{"formula": "LaRhO3", "sg": "Pnma", "case": "Rh on La's site", "xc": "r²SCAN with HSE06 band edges", "unpaired electron number in the q = 0 state": 0.00, "unpaired electron number in the q = -1 state": 1}
{"formula": "orthorhombic TaLaO4(110) surface", "case": "terminated by O over La, from the bulk band edges", "xc": "HSE", "conduction band minimum below the vacuum level [eV]": 1.76}
{"formula": "rock-salt TiN", "case": "dilute Cu impurity", "xc": "r²SCAN", "remark": "it replaces Ti", "heat of solution ΔH_sol at the solubility limit [eV]": 1.72, "misfit volume ΔV [Å³ per solute atom]": 0.4}
{"formula": "4H-SiC", "case": "F_{C}-P_{C} complex", "xc": "r²SCAN", "remark": "F_C–P_C(+4) may not be converged", "metastable (4+/3+) transition level above the valence band [eV]": 0.06}
{"formula": "GaIn3Sb4(101) surface", "sg": "I-42m, #121", "case": "terminated by a half-occupied layer of Sb over In, from the bulk band edges", "xc": "HSE", "ionisation energy [eV]": 4.68}
{"formula": "A-type Y2O3", "sg": "P-3m1, #164", "case": "point defect Hf_{Y}", "xc": "r²SCAN with HSE06 band edges", "unpaired electron number in the q = +1 state": 0.00, "unpaired electron number in the q = 0 state": 1, "unpaired electron number in the q = -1 state": 0.00}
{"formula": "kappa-phase Mo4Hf9Si(0001) surface", "case": "terminated by Mo over 3 Hf", "xc": "r²SCAN", "work function Φ [eV]": 3.46}
{"formula": "Sr2OCN2", "sg": "R-3m, #166", "case": "point defect F_{O}", "xc": "DD-RSH-CAM", "remark": "further charges may be stable", "(+/0) donor level above the valence band [eV]": 5.45, "(+/0) donor level below the conduction band [eV]": 0.95, "(0/-) acceptor level above the valence band [eV]": 6.01, "(0/-) acceptor level below the conduction band [eV]": 0.38}
{"formula": "CuAlTe2", "sg": "I-42d", "case": "Mg on Cu's site", "xc": "HSE", "(+/-) transition level above the valence band [eV]": 1.87, "(+/-) transition level below the conduction band [eV]": 0.39}
{"formula": "orthorhombic RuSrO3", "case": "dilute Ga impurity", "xc": "r²SCAN", "remark": "it replaces Ru; with a chemical potential of -1.27 eV for the replaced atom", "heat of solution with respect to the pure elemental solute [eV]": -3.73}
{"formula": "ZnRhF6", "sg": "R-3", "case": "(0001) surface, ending in 3 F over Rh, from the bulk band edges", "xc": "HSE", "conduction band minimum below the vacuum level [eV]": 8.06}
{"formula": "A15 AuNb3", "case": "neutral point defect V_{Nb}, at the Nb-rich extreme", "xc": "r²SCAN", "remark": "Another defect let the crystal relax to a form that is 4 meV per atom lower, so the crystal may be unstable, though in a metal so small a gain may come from the sampling of k-points", "formation energy [eV]": 1.97}